formula & symmetry & case & method & remark & result \\
\hline
Ni2Al3 & P-3m1 & vacancy-mediated migration of Sc, on Al's site, paired with a vacancy of Al & PBEsol on r2SCAN geometries & not checked against measurements; the host rearranges differently round the pair and the lone vacancy; in the lowest pair an atom of Ni has filled the Al vacancy and left its own site empty & binding energy of the solute–vacancy pair (positive values mean binding) 0.88 eV \\
hydroxylated monoclinic HfO2(-111) surface bearing 2.3 terminal OH and 2.3 bridging OH per nm² & - & reaction O-H* + O-Mg(OH)* → (O)2Mg* + H2O (condensation; following O-H* + MgCp2 → O-Mg(C5H5)* + CpH and then O-Mg(C5H5)* + H2O → O-Mg(OH)* + CpH; the grafted Mg is bonded to two O and one OH of the surface), 1.31 nm² cell & HSE06-D3(BJ)//r2SCAN+rVV10 & - & slab LUMO energy relative to vacuum after the reaction step (any gaseous product removed) -1.71 eV \\
amorphous oxide with a metal composition of In:Ga:Zn = 3:1:1 & - & Ga atom (neighbours O at 1.80, 1.82, 1.82 and 1.92 Å; nearest metal In at 2.95 Å), defect-free, quenched sample 7 & DFT-r2SCAN & not checked against measurements; a learned potential made the glass & Ga 1s XPS binding energy shift (initial-state approximation) referenced to the mean of all Ga sites in the defect-free film 0.18 eV \\
gas-phase protolysis Ni(CH2CHCH2)Cp + HBr → Ni(CH2CHCH2)Br + CpH & - & - & ωB97M-V//ωB97X-D3(BJ) & this method missed its lab check on activation energies & activation enthalpy ΔH‡ at 298 K for the singlet pathway from isolated reactants 51.7 kJ/mol \\
zinc-blende BP & - & B vacancy, charge -3 & PBEsol (partly with r2SCAN force constants) + T-matrix & not checked against measurements; from a small supercell, whose images affect the defect strongly; a lower structure may have been missed; this charge state may not be the stable one & lowest resonance frequency in phonon scattering from the phase shifts, including broad resonances 6.4 THz \\
a shorted capacitor of polar (Pca21) HfO2 (001) between Mo(110) electrodes & - & 8 cation planes thick, bcc Mo strained to fit the film, abrupt single-domain model, polarization counted from cubic fluorite, with 1/2 O added and 1/2 H added for each outermost cation at its top interface, at the top electrode & RPBE on r2SCAN+rVV10 geometries & the same calculation in r2SCAN+rVV10 missed its lab check; includes any change in the interface's bonding & n-type Schottky barrier for P away from the electrode relative to P toward it 0.18 eV \\
Pt diffusion in the Rh bulk & - & - & RPBE & the same calculation in r2SCAN missed its lab check & energy difference between substitutional Pt and the most stable state of Pt there 0.00 eV; substitutional platinum–rhodium vacancy pair energy relative to the most stable platinum state there 1.59 eV \\
Si3Ge (P-4m2) with a substitutional Sb concentration of 1.9×10²⁰/cm³ (0.521% of Si lattice sites) & - & ordered alloy, periodic array of neutral dopants, site beside 2 Si and 2 Ge, at the undoped r2SCAN lattice, site symmetry mm2, no spin-orbit coupling & DFT-r2SCAN & not checked against measurements; another form is close in energy, and other methods may prefer it & change in VBM energy due to doping, with the host atom cores as reference -0.009 eV; remaining spectral weight at the top of the valence band 99 %; projection of the VBM state onto Sb 0.5 %; conduction-band shift ΔEc relative to the undoped crystal, aligned at the host cores -0.022 eV; Bloch character retained by the conduction band edge 100 %; fraction of the conduction band edge state on antimony 1.1 % \\
rutile SnO2 & P42/mnm & Co on Sn's site, neutral, 1 unpaired electron, 1e20 defects/cm³ & r2SCAN + T-matrix and Boltzmann transport & this method missed its lab check; leaves out scattering by the defect's spin or reorientation & in-plane (⊥ c) lattice thermal conductivity at room temperature 34.7 W/(m K); κL ∥ c at room temperature 48.7 W/(m K) \\
w-AlN & - & Sc-vacancy pair (ScAl–VN), charge 0, spin 1/2, about Cs symmetry & DFT-HSE06 & - & sum of Al atomic spin populations 0.43 electrons; sum of N atomic spin populations 0.21 electrons; sum of Sc atomic spin populations 0.36 electrons \\
an O vacancy with added N near the interface of amorphous Al2O3 on amorphous InGaZnO4 & - & 6.6 Å into the amorphous InGaZnO4 from interface 2 & HISS & one site in one model; a metastable level in HSE06; includes a wider rearrangement of the stack; the same calculation in HSE06 missed its lab check & trap energy ET − EV for the 0/-1 transition, with respect to the a-InGaZnO4 valence band 1.31 eV \\
gas-phase dissociative electron attachment e⁻ + Ti(tBu)(OMe)3 → Ti(tBu)(OMe)2 + OCH3⁻ & - & - & r2SCAN-D4//ωB97X-D3(BJ) & not checked against measurements & thermochemical threshold at 0 K 3.09 eV \\
antipolar Pbca-ZrO2 with 6.25% of the host cations replaced by gallium and 1.56% of the oxygen sites left vacant to compensate & - & clamped to the polar phase's (001) plane at -2% biaxial strain, in its own lowest orientation, one quasi-random Zr30Ga2O63 cell & DFT (LDA) & not checked against measurements & shortest lattice parameter of the pseudocubic cell 4.907 Å; middle pseudocubic lattice parameter 5.093 Å; long-axis lattice parameter of the pseudocubic cell 5.199 Å \\
scission of surface-bound SiICH2CHCH2 into surface-bound CH2CHCH2 and SiI on the Co/Si termination of CoSi2(110) & - & - & harmonic transition-state theory on r2SCAN+rVV10//rev-vdW-DF2 & the same calculation in rev-vdW-DF2 missed its lab check on barriers; the surface itself rearranges & log10 of the forward rate constant in s⁻¹ at 200 °C 3.7; log10 of the forward rate constant in s⁻¹ at 300 °C 5.4; log10 of the forward rate constant in s⁻¹ at 400 °C 6.5 \\
uncovered (0001) face of cobalt & - & surface Co atom (bonded to 9 Co, and to C of the adsorbate; 0.1 Å above the adsorbate-free surface's top heavy atom) beside intact adsorbed W(CO)6, coverage 1.19 per nm² & r2SCAN ΔSCF on r2SCAN+rVV10 geometries & its lab check passed, but had no case like this; at best metastable, as a reacted form is lower; about the mean of a spin-split line & ΔBE(Co 2p3/2) vs. the substrate peak 0.06 eV; initial-state Co 2p3/2 chemical shift referenced to the substrate signal -0.12 eV; ΔBE_final(Co 2p3/2) vs. substrate peak 0.18 eV \\
amorphous InGaZnO4 surface model (OH coverage = 6.9 nm⁻²) & - & band of the O-H stretch of OH bonded to Ga and In (one mode per cell) at the reacting site before the step O-H* + O-AlMe2* → (O)2AlMe* + CH4 (earlier: AlMe3 monomer binds at O-H and loses Me as CH4), 1.2 nm² cell & r2SCAN+rVV10 & not checked against measurements; one small patch, and a learned potential made the glass; noisy force constants & infrared band strength per cell for out-of-plane polarisation 28 km/mol \\
tetragonal (P42/nmc) Hf0.5Zr0.5O2 with Ti on 12.5% of the cation sites & - & clamped to the polar phase's (111) plane at -2% biaxial strain, in its own lowest orientation, one quasi-random Hf14Zr14Ti4O64 cell & DFT (LDA) & the same calculation in r2SCAN+rVV10 missed its lab check; the tetragonal cell is distorted, and is tetragonal only on average & energy difference from the polar Pca2_1 film, E − E_film(Pca2_1) -1.2 meV per formula unit \\
amorphous oxide with a metal composition of In:Ga:Zn = 1:2:1 & - & Ga atom (neighbours O at 1.90, 1.92, 1.99 and 2.01 Å; H at 1.63 Å; nearest metal Ga at 2.84 Å; 1.63 Å from the defect) at interstitial H (charge -1; as H on metal; nearest metals Ga at 1.6 Å, Ga at 1.8 Å, Ga at 2.8 Å, In at 3.0 Å and Ga at 3.2 Å) & r2SCAN ΔSCF & not checked against measurements; a learned potential made the glass; usually not the lowest form at this charge; without the cell's charged background, about 0.2 eV higher per unit of positive charge & XPS chemical shift ΔEb of the Ga 2p level relative to its mean in the defect-free film -0.64 eV \\
W2C & P-31m & N interstitial defect (N_i), another low site, N takes a site of C and pushes that atom out, N next to 6 W and 1 C, host C displaced off the lattice sites, 0.23 Å from the nearest ideal C site & r2SCAN+rVV10 on rescaled r2SCAN geometries & not checked against measurements; the lowest interstitial has a host atom off its site, which may take a high barrier to reach & energy above the r2SCAN most stable configuration, 6-fold W-coordinated N with host C shifted from its lattice positions, ZPE not included 0.10 eV \\
a-HfO2-coated a-SiO2 & - & O vacancy with added 2 H (charge -2; 1.1 Å into the amorphous HfO2 from the interface; nearest its centre are H at 0.9 Å, H at 1.1 Å and Hf at 1.6 Å) in a stack & PBEsol on HSE06 geometries & atoms' shifts narrowly missed their lab check; one small model of the interface & initial-state Hf 4f XPS shift produced by the defect at a single atomic site 1.6 Å from its center -0.91 eV; initial-state Si 2p XPS shift produced by the defect at a single atomic site 2.2 Å from its center -1.21 eV; initial-state Hf 4f XPS shift produced by the defect at a single atomic site 2.4 Å from its center -0.51 eV; initial-state O 1s XPS shift produced by the defect at a single atomic site 2.6 Å from its center -0.30 eV; initial-state O 1s core-level shift (CLS) in binding energy due to the defect for a single atom at 2.9 Å from its centre (lower in value of 2 inequivalent sites there) -0.55 eV; defect-induced ΔEB(O 1s) (initial state, one atom 2.9 Å from the defect center, higher of 2 distinct values there) -0.40 eV \\
TaCl5 on pristine rutile-type TiO2(110) & - & coverage 0.87 per nm², reacted: split into TaCl4 (on O and Ti) and Cl (on Ti), 1 Ta-Cl bond opened & rev-vdW-DF2//r2SCAN+rVV10 & not checked against measurements; depends on the slab's thickness; other products may be lower & reactive adsorption energy from the gas (negative if exothermic) -2.28 eV \\
Pca2_1 Hf0.5Zr0.5O2:(La,Ce) with 6.25% La and 3.12% Ce on the cation sublattice and 1.56% charge-compensating V_O on the O sublattice & - & stress-free, one quasi-random Zr15Hf14La2CeO63 cell, uniform polarization reversal through the tetragonal structure & DFT-PBEsol & not checked against measurements; the tetragonal structure is distorted & switching barrier Eb 43.4 meV per formula unit; ΔE between final and initial polarization states, E_final − E_initial, with dopants kept on their original sites 30.5 meV per formula unit; spontaneous polarization Ps (half the switched charge along c) 45.5 μC/cm2 \\
reaction Si(OH)3(OC(O)(CH3)) + H2O → CH3COOH + Si(OH)4 in aqueous solution & - & undissociated molecules at 1 mol/L in pure water, no explicit solvent & LC-ωPBE-D3(BJ)/SMD//B3LYP-D4 & checked against only a few measurements & free-energy change ΔG from reactants to products at 25 °C -24.1 kJ/mol \\
clean Ni(111) single-crystal surface & - & ordered monolayer of the phosphonic acid C11H26NO3P (R-PO(OH)2 → RPO3H* + ½ H2, R = 11-aminoundecyl), 3.85 molecules per nm², 1 per cell & rev-vdW-DF2 & this kind of calculation missed its lab check & adlayer thickness from the outermost atom of the uncoated surface to that of the adsorbates, disregarding hydrogen 13.1 Å \\
cubic ZnTe & - & As-on-Te substitution (AsTe), charge -1, no free-carrier scattering, 1e20 defects/cm³ & PBEsol (partly with r2SCAN force constants) + T-matrix and Boltzmann transport & the same calculation in r2SCAN missed its lab check on dopants that give free carriers; the defect's scattering is probably a little low & lattice contribution to the thermal conductivity at 200 K 30.4 W/(m K); lattice contribution to the thermal conductivity at 400 K 13.6 W/(m K); lattice contribution to the thermal conductivity at 600 K 8.08 W/(m K) \\
bare C54-TiSi2(001) & - & N atom (bonded to H, and to 2 Si and 2 Ti of the surface) of intact adsorbed NH, coverage 0.64 per nm² & RPBE ΔSCF on r2SCAN+rVV10 geometries & its lab check passed, but had no case like this; the thin slab distorts; the surface is metastable, as it has a lower form & EB(N 1s) (EF = 0, calibrated to one experimental line) 398.62 eV \\
V_As with 2 H added near the interface of Al2O3 on As-terminated GaAs(001) & - & 0.7 Å into the GaAs from interface 1, the upper As-terminated (001) face of GaAs against Al2O3 & HISS & one site in one model; the defect moves or rebonds away from this site; includes a wider rearrangement of the stack; not checked against measurements & total energy gain from adding 2 free H atoms, charge state +1 throughout 6.21 eV; total energy gain from adding 2 free H atoms, charge state 0 throughout 5.29 eV; energy to remove 2 H atoms to the free-atom limit, Fermi level at the top of the GaAs valence band 6.21 eV \\
the first intermediate in the aqueous cleavage of the Ge-O bond of GeF3-OSi(OH)3 (a cluster model of a silicate of Ge) by H3PO4 & - & 3 further explicit waters, etchant at 1 mol/L, associative path; at this point: adduct & B3LYP-D4/C-PCM & - & d(Ge–O) for the bond to the leaving group 1.742 Å \\
single nitrogen vacancy near the interface of fully strained Al0.5Ga0.5N on (0001)-oriented GaN & - & 0.9 Å into the GaN from interface 2, the N face, (000-1), of GaN against Al0.5Ga0.5N, at a site bonded to 1 Al + 3 Ga & DFT-r2SCAN & one site in one model; shallow levels aren't counted & equilibrium defect charge state across the full band gap of GaN 1 e \\
single Zr adatom at a square-microfacet (A-type) step on the Os(0001) surface & - & - & r2SCAN+rVV10 & this method missed its lab check on barriers & hop barrier on the terrace at the top of the step 0.389 eV; Ea for hopping along the step foot 0.713 eV; excess energy of the hop-down transition state over the terrace-hop transition state 0.729 eV; saddle-point energy for step descent by exchange relative to the terrace-diffusion saddle point 1.025 eV \\
Al3Sc & Pm-3m & randomly distributed substitutional Hf on Sc sites, 2.9 per 100 lattice sites, or 12% of the Sc sites & r2SCAN on PBEsol geometries & - & approximate Sc share of the projected DOS at the Fermi level 64 %; approximate Al share of the projected DOS at the Fermi level 28 %; approximate Hf share of the projected DOS at the Fermi level 8 % \\
α-quartz (SiO2) (0001) with 9.7 geminal silanols per nm² and 5.6 per nm² of added HCl & - & one impact of a neutral 25 eV Ar atom, incident along the normal, aimed at a point 0.1 Å from the highest Si atom, on a line that passes 1.22 Å from Cl 0.6 Å above the top and 0.10 Å from Si 1.1 Å below the top, slab at 0 K, depths below the host's highest atom, negative above it & r2SCAN molecular dynamics & the total energy wasn't well conserved; one trajectory, not a mean & total kinetic energy of the slab atoms after 35.9 fs 10.18 eV; total kinetic energy of the slab atoms after 47.9 fs 12.85 eV; total kinetic energy of the slab atoms after 94.4 fs 8.68 eV; total kinetic energy of the slab atoms after 170.9 fs 9.59 eV; total kinetic energy of the slab atoms after 212 fs 8.24 eV; total kinetic energy of the slab atoms after 289.3 fs 6.36 eV \\